Simulation summary

[r2SCAN meta-GGA] CsCaSbCl6 (P312, No. 149), (11-20)-oriented surface, 14.0 Å thick film: IP = 6.87 eV
[HSEsol] Cs2Hg3Ge2S8 (P-1, No. 2), (110)-oriented surface, 8.0 Å thick film: IP = 6.30 eV
[HISS] YInI6 (C2, No. 5), isolated sheet, 2-layer stack: IP = 7.50 eV
[DFT (PBEsol)] Mg2Zn3S5 (I-4m2), (100) surface, 5.8 Å film: IP = 5.79 eV
[DFT-LDA] Cs2PbBr4 (C2/m), (100) surface, 12.5 Å film: IP = 5.62 eV
[HSE06 hybrid DFT] AsP5, isolated sheet (remark: doubtful): IP = 5.55 eV
[HSE06 hybrid DFT] Zn3SSeTe (Imm2, No. 44), (100)-oriented surface, 4.0 Å thick film: IP = 5.74 eV
[HISS] LuSeO3F (P2_1/m, No. 11), (010)-oriented surface, 6.9 Å thick film: IP = 8.10 eV
[DFT (PBEsol)] LiCaGaF6 (P312, No. 149), (11-20)-oriented surface, 7.6 Å thick film: IP = 8.50 eV
[vdW-DF3-opt1] Na3Sr3Sb2Bi, (10-10) surface slab, ≈14-Å-thick layer, indices in the ordered crystal's lattice basis: IP = 3.02 eV
[r2SCAN meta-GGA] BaCaZnBi2 (Cmc2_1, No. 36), (100)-oriented surface, 4.8 Å thick film: IP = 3.39 eV
[HISS] Sr2SbBr, (001) surface slab, roughly 10 Å in thickness, a {100} face of the cubic parent, outermost antimony substituted with arsenic: IP = 3.95 eV